Computed values

compound, case, method, remark, result
"a 5-atom Fe cluster on Si(111), with one CH3 on each top Si atom", "lowest form found, unreacted with the surface", r²SCAN+rVV10, this method missed its lab check; may include a change of the surface itself; an atom lies within the surface; the lowest form lies wholly beneath the top layer; the flat form isn't level, "−E_form per atom of the adsorbed cluster, relative to isolated adatoms (positive = stable) 0.22 eV; E_(N−1) + E_1 − E_N (adsorbed clusters and isolated adatom) 0.34 eV; energy per atom above the bulk-metal reference 1.45 eV; E_b/n relative to isolated gas-phase atoms (positive = bound) 3.43 eV; binding energy relative to separate adsorbed clusters of 3 and 2 atoms (positive if bound) 0.45 eV"
monolayer WS2 with an adsorbed Ti_2 cluster, "most favorable adsorption geometry found, cluster unreacted with the surface", r²SCAN+rVV10, this method missed its lab check; the intact adatom is only metastable; rests on an intact structure that is metastable against reacting with the surface, "−E_form per atom of the adsorbed cluster, relative to isolated adatoms (positive = stable) 0.57 eV; E_(N−1) + E_1 − E_N (adsorbed clusters and isolated adatom) 1.14 eV"
"Nb_5/Ge(100)-p(2×2), clean, asymmetric dimers", "most favorable adsorption geometry found, cluster unreacted with the surface", PBEsol, the same calculation in r2SCAN+rVV10 missed its lab check; may include a change of the surface itself; an atom lies within the surface; rests on an intact structure that is metastable against reacting with the surface, "−E_form per atom of the adsorbed cluster, relative to isolated adatoms (positive = stable) 0.23 eV; E_(N−1) + E_1 − E_N (adsorbed clusters and isolated adatom) -0.38 eV"
Mn6/Cu(100), "most favorable adsorption geometry found, cluster unreacted with the surface", PBEsol, "the same calculation in r2SCAN+rVV10 missed its lab check; a larger cell may hold a lower, longer shape", "−E_form per atom of the adsorbed cluster, relative to isolated adatoms (positive = stable) 0.51 eV; E_(N−1) + E_1 − E_N (adsorbed clusters and isolated adatom) 0.80 eV; E_b/n relative to isolated gas-phase atoms (positive = bound) 3.56 eV; binding energy relative to separate adsorbed clusters of 4 and 2 atoms (positive if bound) 0.91 eV; binding energy relative to separate adsorbed clusters of 3 and 3 atoms (positive if bound) 1.20 eV"
Re3/Pt(111), "most favorable adsorption geometry found, cluster unreacted with the surface", r²SCAN+rVV10, this method missed its lab check; the program warned about an electronic state, "−E_form per atom of the adsorbed cluster, relative to isolated adatoms (positive = stable) 0.84 eV; E_(N−1) + E_1 − E_N (adsorbed clusters and isolated adatom) 1.53 eV; energy per atom above the bulk-metal reference 1.91 eV; E_b/n relative to isolated gas-phase atoms (positive = bound) 6.05 eV"
Zn_6/m-HfO2(-111) with 2.3 terminal OH/nm² and 2.3 bridging OH/nm², "most favorable adsorption geometry found, cluster unreacted with the surface", HSE06+D3(BJ)//r²SCAN+rVV10, the same calculation in r2SCAN+rVV10 missed its lab check, "−E_form per atom of the adsorbed cluster, relative to isolated adatoms (positive = stable) 0.19 eV; E_b/n relative to isolated gas-phase atoms (positive = bound) 0.61 eV; binding energy relative to separate adsorbed clusters of 4 and 2 atoms (positive if bound) 0.57 eV"
2-atom Mn cluster on Ru(0001) covered by a full monolayer of H in fcc hollow sites, "most favorable adsorption geometry found, cluster unreacted with the surface", RPBE, the same calculation in r2SCAN+rVV10 missed its lab check; rests on an intact structure that is metastable against reacting with the surface, "−E_form per atom of the adsorbed cluster, relative to isolated adatoms (positive = stable) 0.15 eV; E_(N−1) + E_1 − E_N (adsorbed clusters and isolated adatom) 0.30 eV; E_b/n relative to isolated gas-phase atoms (positive = bound) 2.19 eV"
cluster of 5 Sn atoms on the bare TaC(100) surface, "most favorable adsorption geometry found, cluster unreacted with the surface", r²SCAN+rVV10, "this method missed its lab check; a larger cell may hold a lower, longer shape", "−E_form per atom of the adsorbed cluster, relative to isolated adatoms (positive = stable) -0.01 eV; E_(N−1) + E_1 − E_N (adsorbed clusters and isolated adatom) -0.02 eV; E_b/n relative to isolated gas-phase atoms (positive = bound) 3.69 eV; binding energy relative to separate adsorbed clusters of 3 and 2 atoms (positive if bound) -0.17 eV"